Calculated properties

- bare W(110), tetrakis(dimethylamido)hafnium adsorbed on a full inhibitor layer of 1,3-dimethylimidazol-2-ylidene (bound by IMe → C5H7N2* + ½ H2; 3.4 per nm²), 1.48 nm² cell, gas at 10 Pa: transition-state theory on optB88-vdW//r2SCAN+rVV10 (remark: not checked against measurements; with estimated vibrations) log10 θ<sub>eq</sub> of the intact molecule at 250 °C, neglecting reactions -7.6
- clean TiN(100), tricarbonyl(trimethylenemethane)ruthenium adsorbed, 1.16 nm² cell, gas at 10 Pa: transition-state theory on optB88-vdW//r2SCAN+rVV10 (remark: not checked against measurements) log10 θ<sub>eq</sub> of the intact molecule at 250 °C, neglecting reactions -3.6
- a-HfO<sub>2</sub> slab with 6.7 surface OH per nm², H2 adsorbed on a full inhibitor layer of butylphosphonic acid (bound by BuPO3H2 + OH* → PC4H10O3* + H2O; 3.3 per nm²), 1.19 nm² cell, gas at 10 Pa: transition-state theory on optB88-vdW//r2SCAN+rVV10 (remark: r2SCAN+rVV10 missed its lab check on layers' densities and losses; one patch of a glass that a learned potential made) log10 θ<sub>eq</sub> of the intact molecule at 250 °C, neglecting reactions -6.4
- bare TiSi<sub>2</sub>(001) in the C54 phase, MoO2Cl2 adsorbed on a full inhibitor layer of acetylacetone (enol) (bound by Hacac → C5H7O2* + H*; 2.6 per nm²), 1.57 nm² cell, gas at 10 Pa: transition-state theory on optB88-vdW//r2SCAN+rVV10 (remark: not checked against measurements; the adsorbed precursor is ionized, so this holds only at about one per cell; the slab has a lower form; with estimated vibrations) log10 θ<sub>eq</sub> of the intact molecule at 400 °C, neglecting reactions -5.1
- clean Ru(0001) surface, trihydrido(trimethylamine)aluminium adsorbed on a full inhibitor layer of aniline (bound by aniline → C6H6N* + ½ H2; 1.9 per nm²), 1.57 nm² cell, gas at 10 Pa: transition-state theory on optB88-vdW//r2SCAN+rVV10 (remark: not checked against measurements; with estimated vibrations) log10 θ<sub>eq</sub> of the intact molecule at 250 °C, neglecting reactions 0.0
- a-SiO<sub>2</sub> slab with 4.1 surface OH per nm², tricarbonyl(1,3-cyclohexadiene)ruthenium adsorbed on a full inhibitor layer of bis(dimethylamino)dimethylsilane (bound by SiMe2(NMe2)2 + H* → SiC4H12N* + C2H7N; 2.1 per nm²), less one molecule per cell,, 1.45 nm² cell, gas at 10 Pa: transition-state theory on ωB97M-V//r2SCAN+rVV10 (remark: not checked against measurements; one patch of a glass that a learned potential made; the reference layer relaxed to a lower form; the slab has a lower form; with estimated vibrations) log10 θ<sub>eq</sub> of the intact molecule at 250 °C, neglecting reactions -7.5
- bare Mo(110), pyridine adsorbed, 1.12 nm² cell, gas at 10 Pa: transition-state theory on r2SCAN+rVV10 log10 θ<sub>eq</sub> of the intact molecule at 250 °C, neglecting reactions 0.0
- a-Al<sub>2</sub>O<sub>3</sub> slab with 7.2 surface OH per nm², chlorotrimethylsilane adsorbed, 1.11 nm² cell, gas at 10 Pa: transition-state theory on ωB97M-V//r2SCAN+rVV10 (remark: not checked against measurements; one patch of a glass that a learned potential made; the slab has a lower form) log10 θ<sub>eq</sub> of the intact molecule at 250 °C, neglecting reactions -6.0
- β-Si<sub>3</sub>N<sub>4</sub>(0001) with mixed OH/NH termination (6.0 and 6.0 groups per nm², respectively), tetraisopropoxohafnium adsorbed, 1.50 nm² cell, gas at 10 Pa: transition-state theory on ωB97M-V//r2SCAN+rVV10 (remark: not checked against measurements; the slab has a lower form) log10 θ<sub>eq</sub> of the intact molecule at 250 °C, neglecting reactions -1.0
- bare Cu(111), bis(cyclopentadienyl)cobalt adsorbed on a full inhibitor layer of acetic acid (bound by AcOH → C2H3O2* + ½ H2; 6.7 per nm²), 1.48 nm² cell, gas at 10 Pa: transition-state theory on optB88-vdW//r2SCAN+rVV10 (remark: not checked against measurements; with estimated vibrations) log10 θ<sub>eq</sub> of the intact molecule at 250 °C, neglecting reactions -7.3
- amorphous TiO2 with 4.1 OH per nm², tetrakis(dimethylamido)hafnium adsorbed on a full inhibitor layer of butanethiol (bound by BuSH + OH* → C4H9S* + H2O; 2.7 per nm²), 1.46 nm² cell, gas at 10 Pa: transition-state theory on HSE06-D3(BJ)//r2SCAN+rVV10 (remark: not checked against measurements; one patch of a glass that a learned potential made; with estimated vibrations) log10 θ<sub>eq</sub> of the intact molecule at 250 °C, neglecting reactions -0.9
- Cu<sub>2</sub>O(100) with 5.6 bridging OH/nm² (model of native copper oxide), trimethoxy(propyl)silane adsorbed, 1.43 nm² cell, gas at 10 Pa: transition-state theory on rev-vdW-DF2//r2SCAN+rVV10 (remark: not checked against measurements) log10 θ<sub>eq</sub> of the intact molecule at 250 °C, neglecting reactions -7.3
- AlN(0001) with three NH<sub>2</sub> and one NH<sub>3</sub> per four surface Al atoms, butylphosphonic acid adsorbed, 1.00 nm² cell, gas at 10 Pa: transition-state theory on optB88-vdW//r2SCAN+rVV10 (remark: not checked against measurements; the polar slab has an unscreened field) log10 θ<sub>eq</sub> of the intact molecule at 250 °C, neglecting reactions -6.2
- hydroxylated (-111) surface of monoclinic ZrO<sub>2</sub>, with 4.5 bridging OH groups per nm², bis(ethylcyclopentadienyl)ruthenium adsorbed, 1.33 nm² cell, gas at 10 Pa: transition-state theory on ωB97M-V//r2SCAN+rVV10 (remark: not checked against measurements) log10 θ<sub>eq</sub> of the intact molecule at 250 °C, neglecting reactions -3.3
- bare Si(100), with buckled dimers (p(2×2)), GeCl4 adsorbed, 1.18 nm² cell, gas at 10 Pa: transition-state theory on r2SCAN+rVV10 (remark: a lower, reacted state exists) log10 θ<sub>eq</sub> of the intact molecule at 250 °C, neglecting reactions -8.2